DFT results

Task: estimate the r2SCAN meta-GGA result for monoclinic Li<sub>2</sub>BaSi<sub>6</sub>O<sub>14</sub> (P2).
Answer: net spin moment 0.00 Bohr magnetons per atom

Q: What does r2SCAN meta-GGA give for orthorhombic YMgB<sub>4</sub> (Cmmm)?
A: The net spin moment is 0.00 Bohr magnetons per atom.

Q: What does revPBE+D3 give for orthorhombic cyanogen chloride (CNCl) (Pmmn)?
A: The net spin moment is 0.00 Bohr magnetons per atom.

Task: estimate the r2SCAN+U result for BaAg2MnV2O8 (P-3) (remark: the magnetic order is undecided).
Answer: net spin moment 0.36 Bohr magnetons per atom